DFT results

We ran r²SCAN-D4//ωB97X-D3(BJ) on gaseous CoO (name: cobalt monoxide) (remark: not checked against measurements) and found that its ionization energy without geometry relaxation is 8.66 eV, its adiabatic ionization energy is 8.66 eV and its vertical electron affinity EA_v is 1.52 eV.

We ran B2GP-PLYP-D3(BJ)//ωB97X-D3(BJ) on gaseous Ta(NH2) (name: amidotantalum) (remark: not checked against measurements; spin-contaminated; not a one-electron transition, so may not be a spectrum's first strong band) and found that its ionization energy without geometry relaxation is 6.92 eV.